| compound | system | method | remark | result |
|---|---|---|---|---|
| amorphous oxide with a metal composition of In:Ga:Zn = 5:1:3 | interstitial H (charge -1) | DFT (r2SCAN) | not checked against measurements; a learned potential made the glass; with the core hole its sign may differ; some sites include a lasting rearrangement of the glass; most sites probably have a lower form | spread (1σ) of the initial-state O 1s BE shift among 24 sites, each the average over O atoms within 4 Å of the defect, relative to the same atoms in the defect-free structure 0.09 eV |
| amorphous InGaO_x (In/Ga = 2/1) | interstitial H (charge +1) | DFT (r2SCAN) | not checked against measurements; a learned potential made the glass; with the core hole its sign may differ; some sites include a lasting rearrangement of the glass | initial-state O 1s ΔBE scatter (1σ) among 33 sites, each averaged over O within 4 Å of the defect excluding hydroxyl O, relative to the same atoms without the defect 0.07 eV |
| amorphous In-Ga-Zn oxide (In:Ga:Zn = 1:1:2) | O vacancy holding one H (charge +1) | DFT (r2SCAN) | not checked against measurements; a learned potential made the glass; with the core hole its sign may differ; some sites include a lasting rearrangement of the glass | spread (1σ) of the initial-state O 1s BE shift among 24 sites, each the average over O atoms within 4 Å of the defect, relative to the same atoms in the defect-free structure 0.08 eV |